α-cristobalite SiO2(101) with 4.9 single silanols per nm², band of the rock of CH2 bonded to C and Zn (mixed with the rock of CH3 bonded to C; one mode per cell) at the reacting site after the step Hf-O-H* + ZnEt2 → Hf-O-ZnEt* + C2H6 (earlier: HfCl4 binds at O-H and loses Cl as HCl, then H2O replaces the grafted group's Cl with OH, releasing HCl (three times)), 1.6 nm² cell by r²SCAN+rVV10 (remark: not checked against measurements; the product may have lower forms) → IR band intensity per simulation cell (electric field along the surface normal) 7.6 km/mol